Compound & Symmetry & Case & Functional & Remark & Result \\
\hline
NaK$_{2}$I$_{3}$ & No. 139 & - & PBEsol & - & compression modulus 13 GPa \\
rhombohedral tetraaluminium tricarbide & - & +3.6% shear, axes [0001] and [11$\bar{2}$0] & HSE06 & - & calculated minimum direct band gap 2.848 eV; elastic strain energy 5.358 meV atom⁻¹; shear component of the stress tensor 4.173 GPa \\
ZrTiBr8 & P2 & on the lattice of HfZrBr8 & r²SCAN+D3(BJ) & without LO-TO splitting & highest Γ-point phonon frequency 339 cm⁻¹ \\
Zn2SiO4 & Cmmm & - & PBEsol & doubtful & hole effective mass (harmonic mean over directions) 1.654 m_e \\
Sn$_{3}$Ge$_{2}$Se$_{10}$ & No. 164 & - & rVV10 & - & wavenumber of the lowest-lying optical phonon at the Brillouin zone centre (negative if imaginary) -25.45 cm⁻¹ \\
K$_{2}$RbPS$_{4}$ & No. 121 & - & HSE06 & - & calculated minimum direct band gap 3.828 eV; hole effective mass (harmonic mean over directions) 1.901 m_e \\
Ni2AuCu3 & P4/mmm & - & OFR2 & - & ΔE$_{f}$ 0.0 eV atom⁻¹ \\
LiSi$_{2}$P$_{3}$ & No. 44 & - & PET-MAD-S 1.6 (machine-learned potential) & - & frequency of the highest optical mode at Γ in the computed cell 515.6 cm⁻¹ \\